## SiHMe3 adsorbed on bare hexagonal La2O3(0001), coverage 0.83 per nm², reacted: split into SiC3H9 (on O) and H (on La), 1 Si-H bond opened
ωB97M-V//r2SCAN+rVV10 results
remark: not checked against measurements; other products may be lower
E_ads for reactive adsorption from the gas phase (negative if exothermic): -0.85 eV

## bis(cyclopentadienyl)ruthenium adsorbed on a bare Re(0001) slab, coverage 0.95 per nm², reacted: split into RuC10H8 (on Re) and 2 × H (on Re), 2 C-H bonds opened
r2SCAN+rVV10 results
remark: this method missed its lab check; other products may be lower
E_ads for reactive adsorption from the gas phase (negative if exothermic): -2.91 eV

## AsH₃ adsorbed on the bare (110) facet of Ta, coverage 0.81 per nm², reacted: split into As (on Ta) and 3 × H (on Ta), 3 As-H bonds opened
rev-vdW-DF2 results
remark: the same calculation in r2SCAN+rVV10 missed its lab check
E_ads for reactive adsorption from the gas phase (negative if exothermic): -5.61 eV

## OH on GaAs(100) (2×2) with As dimers each bearing a single H, coverage 0.78 per nm², reacted: OH2 (with H from the surface, unbound)
RPBE-D3//r2SCAN+rVV10 results
remark: not checked against measurements; other products may be lower
E_ads for reactive adsorption from the gas phase (negative if exothermic): -2.50 eV

## CF2 adsorbed on α-quartz SiO2(0001) with 9.7 F per nm², coverage 0.70 per nm², reacted: CF3 (with F from the surface, on Si)
RPBE-D3//r2SCAN+rVV10 results
remark: not checked against measurements; other products may be lower
E_ads for reactive adsorption from the gas phase (negative if exothermic): -0.57 eV

## H₂Se on bare C54-phase TiSi₂(001), coverage 0.64 per nm², reacted: split into SeH (on Si and Ti) and H (on Si and Ti), 1 Se-H bond opened
optB88-vdW results
remark: not checked against measurements; the thin slab distorts; the surface is metastable, as it has a lower form; other products may be lower
E_ads for reactive adsorption from the gas phase (negative if exothermic): -1.92 eV

## SOCl2 adsorbed on Ir(111), with a quarter layer of O in fcc hollows (2×2), coverage 0.98 per nm², reacted: split into SOCl (on Ir and O) and Cl (on Ir), 1 S-Cl bond opened
rev-vdW-DF2 results
remark: not checked against measurements; other products may be lower
E_ads for reactive adsorption from the gas phase (negative if exothermic): -2.61 eV

## GaMe3 adsorbed on bare diamond(100), with symmetric dimers (2×1), coverage 0.99 per nm², reacted: split into GaCH3 (on C) and 2 × CH3 (on C), 2 Ga-C bonds opened
HSE06-D3//r2SCAN+rVV10 results
remark: the same calculation in r2SCAN+rVV10 missed its lab check; other products may be lower
E_ads for reactive adsorption from the gas phase (negative if exothermic): -5.45 eV